DFT results

formula	symmetry	case	functional	remark	result	experiment
splitting of surface-bound SiHF3 into surface-bound SiHF2 and one fluorine adatom on the molybdenum/silicon-terminated (110) face of tetragonal MoSi2	-	-	r2SCAN+rVV10//rev-vdW-DF2	not checked against measurements	reaction energy at infinite separation of the adsorbed species 0.58 eV	-
α-quartz SiO2	P3221	Mg on Si's site next to interstitial K, charge 0, spin 1/2, about C1 symmetry, nucleus: Mg with 4 O at 1.82 to 2.03 Å, part of the defect, 1.88 Å from the atom with the most spin	PBEsol on HSE06 geometries	HSE06, which gave the structure, may spread the hole too far	e²qQ/h for ²⁵Mg 20.5 MHz; integrated spin magnetization in the atom's Voronoi volume -0.005 electrons	-
ZrSi2	Cmcm, No. 63	F_{i} center, under 1 bar each of HF and H2, if no compound forms	RPBE on rescaled r2SCAN geometries	not checked against measurements	log₁₀ solubility of F (F/host atomic ratio) at 100 °C -36.7; log₁₀ solubility of F (F/host atomic ratio) at 400 °C -22.5; log₁₀ solubility of F (F/host atomic ratio) at 800 °C -15.8	-
clean RuAl(110) surface	-	ordered monolayer of the alcohol C10H5F17O (R-OH → RO* + ½ H2, R = 1H,1H,2H,2H-perfluorodecyl), 3.19 molecules per nm², 2 per cell	optB88-vdW on rev-vdW-DF2 geometries	this kind of calculation missed its lab check; r2SCAN+rVV10's magnetism here may be an artefact; such changes were mostly too negative; noisy by about 0.05 eV	ΔWF upon coating -0.10 eV	-
sphalerite-type CdTe	-	Cr_{Cd} center	r2SCAN+rVV10 with HSE06 band edges	spin-orbit coupling matters here, and is left out; less sure for a partly filled d or f shell; this method missed its lab check	E(0/1+) - E_VBM 0.39 eV; E_CBM - E(0/1+) 1.18 eV; E(1-/0) - E_VBM 1.25 eV; E_CBM - E(1-/0) 0.32 eV	CdTe (F-43m): defect level above the valence band 1.3 eV (for Cr, single acceptor (0/-))
HfZrO4	Pc, No. 7	nearest-neighbor Ga_{Hf}–H_{i} pair, an ordered alloy, in its lowest form at each charge	DD-r2SCAN	not checked against measurements	lowest principal value of the force dipole tensor at defect charge q = 0 (positive when it dilates the crystal) -5.8 eV; intermediate principal elastic dipole component, charge 0 (sign convention: positive = expansive) -0.5 eV; highest principal component of the elastic dipole tensor, P_max (charge state 0, positive for expansion of the host) 8.8 eV	-
interstitial H near the interface of amorphous HfO2 on amorphous SiO2	-	4.0 Å into the amorphous HfO2 from interface 1, bonded to 1 O at charge +2, bonded to 3 Hf at charge -1	TASK	one site in one model; the H stays a proton, with its electrons on the stack's own atoms; not converged with the cell's size; the same calculation in HSE06 missed its lab check	effective U for charge state +1 5.92 eV	-
reaction Sc(Me-amd)Cp2* + H* → Sc(Me-amd)(Cp)* + CpH* on Al/Sc-terminated Al3Sc(111) precovered with 6.9 H per nm²	-	2.03 nm² cell, Me-amd: N,N'-dimethylacetamidinate	harmonic transition-state theory on optB88-vdW//rev-vdW-DF2	the same calculation in rev-vdW-DF2 missed its lab check on clean surfaces' barriers; the layer rearranges into a higher form than its reference, and a lower one may exist; the search may have missed a lower arrangement of the layer; the barrier may be too low, as DFT didn't follow the whole path; DFT didn't follow the whole path; the saddle is mainly another motion than the bond's breaking; may be too fast, as any rise to the separated fragments isn't counted	log10 of the forward rate constant in site⁻¹ s⁻¹ at 200 °C and unit coverages -4.7; log10 of the forward rate constant in site⁻¹ s⁻¹ at 300 °C and unit coverages -1.6; log10 of the forward rate constant in site⁻¹ s⁻¹ at 400 °C and unit coverages 0.6	-
Ti-doped polar orthorhombic ZrO2 (Pca2₁) with Ti on 12.5% of cation sites	-	clamped to the polar phase's (111) plane at -2% biaxial strain, in its own lowest orientation, one quasi-random Zr28Ti4O64 cell	r2SCAN+rVV10	-	CN_eff(Ti) 6.2; average bond length l_av of Ti 2.016 Å; CN_eff(Zr) 6.7; average bond length l_av of Zr 2.128 Å; CN_eff(O) 3.3; average bond length l_av of O 2.109 Å	-
a-InZnO (In:Zn = 1:5)	-	O atom (bonded to 4 Zn; 3.01 Å from the defect) at interstitial H (charge -1; as H on metal; nearest metals Zn at 1.6 Å, Zn at 1.6 Å, Zn at 2.6 Å, Zn at 2.7 Å and Zn at 2.9 Å)	r²SCAN	not checked against measurements; a learned potential made the glass; the structure isn't a minimum in HSE06; usually not the lowest form at this charge; includes a lasting rearrangement of the glass; without the cell's charged background, about 0.2 eV higher per unit of positive charge; with the core hole its sign may differ	initial-state chemical shift of the O 1s binding energy from its mean in the defect-free film 0.05 eV; ΔE_B(O 1s, initial state) with respect to the same site in the defect-free cell -0.17 eV	-
a-InGaO (In:Ga = 1:2)	-	Ga atom (bonded to 5 O at 1.85 to 2.05 Å), defect-free, quenched sample 6	r2SCAN with semicore states	such values missed their lab check; a learned potential made the glass	quadrupole interaction constant C_Q of the ⁷¹Ga nucleus 13.7 MHz	-
LaCl3 surface with (10-10) orientation	-	reaction La* + 3 Cl* + 2 CH3COOH(g) → La vacancy + LaCl(CH3COO)2(g) + 2 HCl(g) at a top La atom (originally bonded to 8 Cl), 1.96 nm² cell	HSE06-D3(BJ)//r2SCAN+rVV10	r2SCAN+rVV10 missed its lab check on which materials etch	net reaction energy per atom removed 4.73 eV	-
wurtzite AlN with In on 4.17% of the cation sites and Lu on 4.17% of the cation sites	-	stress-free, one quasi-random Al44In2Lu2N48 cell, uniform polarization reversal through the layered hexagonal structure	r2SCAN+rVV10	-	volume per cation site at the transition state 20.39 Å^3; ratio of lattice constants c/a at the transition state 1.290; calculated bandgap (at the transition state) 3.30 eV	-
HfH(cyclo[CCHCHCHCH])(NH)Cl adsorbed on Hf/N-terminated HfN(100)	-	-	rev-vdW-DF2	-	net adsorbate charge (Bader partitioning of the electron density) -1.60 e; Δφ on adsorption at 1.03 nm² per adsorbate 0.74 eV; largest harmonic frequency of the adsorbed species 3418 cm^-1	-
Zn2SnO4	P4122, No. 91	W_{Sn} center	HSE	-	luminescence band width at room temperature for capture of a hole by the defect with charge +1 0.68 eV	-
Si0.5Ge0.5(100)-(2×1), with one H on each dimer atom	-	band of the Si-H stretch of SiH bonded to Ge and two Si (mixed with the Si-H stretch of SiH bonded to two Ge and Si; Si-H stretch of SiH bonded to three Ge; one mode per cell), 1.2 nm² cell	GGA-PBEsol	not checked against measurements; one random arrangement of the alloy; rough, from few k-points	in-plane IR intensity per cell (x + y) 35 km/mol	-